{"compound": "FeNi5", "space_group": "P-6m2", "method": "OFR2", "magnetization M [μB per atom]": 0.98}